| crystal | system | functional | remark | result |
|---|---|---|---|---|
| gaseous TeCl(NHtBu) | name: (tert-butylamido)chlorotellurium | ωB97M-V//ωB97X-D3(BJ) | not checked against measurements | first vertical ionization energy 8.24 eV; electron affinity (vertical) 0.11 eV; adiabatic electron affinity 1.47 eV |
| gaseous NbCl4(NEtMe) | name: tetrachloro(ethylmethylamido)niobium | r2SCAN-D4//ωB97X-D3(BJ) | not checked against measurements | first vertical ionization energy 9.22 eV; electron affinity (vertical) 1.93 eV; adiabatic electron affinity 2.38 eV; VDE (anion) 2.59 eV |
| gaseous SeMe(OSiMe3) | name: methyl(trimethylsiloxo)selenium | CCSD(T)//ωB97X-D3(BJ) | not checked against measurements | first vertical ionization energy 8.29 eV; adiabatic ionisation energy 7.79 eV; adiabatic electron affinity 0.73 eV |
| gaseous Sc(iPr)Cl2 | name: dichloro(isopropyl)scandium | B2GP-PLYP-D3(BJ)//ωB97X-D3(BJ) | not checked against measurements | first vertical ionization energy 8.73 eV; adiabatic ionization energy (AIE) including structural rearrangement of the cation 7.94 eV; electron affinity (vertical) 0.62 eV; adiabatic electron affinity (anion optimises to a rearranged structure) 1.10 eV; anion VDE (rearranged anion structure) 1.50 eV |
| gaseous Cr(CO)4(NCMe) | name: (acetonitrile)tetracarbonylchromium | PBE0-D3(BJ)//ωB97X-D3(BJ) | not checked against measurements; the double hybrid and the other functionals disagree | first vertical ionization energy 7.12 eV; electron affinity (vertical) 1.04 eV |
| gaseous AlCl2(OSiMe3) | name: dichloro(trimethylsiloxo)aluminium | CCSD(T)//ωB97X-D3(BJ) | not checked against measurements | first vertical ionization energy 10.61 eV; adiabatic ionisation energy 9.43 eV; adiabatic electron affinity 1.04 eV; VDE (anion) 2.48 eV |
| gaseous SbCl3(NMe3) | name: trichloro(trimethylamine)antimony | CCSD(T)//ωB97X-D3(BJ) | not checked against measurements | first vertical ionization energy 9.12 eV; adiabatic ionisation energy (cation relaxes to weakly associated fragments) 7.91 eV; adiabatic electron affinity 1.45 eV; VDE (anion) 3.37 eV |
| gaseous MoCl(NCMe)2 | name: bis(acetonitrile)chloromolybdenum | r2SCAN-D4//ωB97X-D3(BJ) | not checked against measurements | first vertical ionization energy 7.60 eV; adiabatic ionization energy (AIE) including structural rearrangement of the cation 6.91 eV; electron affinity (vertical) 0.90 eV; VDE (anion) 1.68 eV |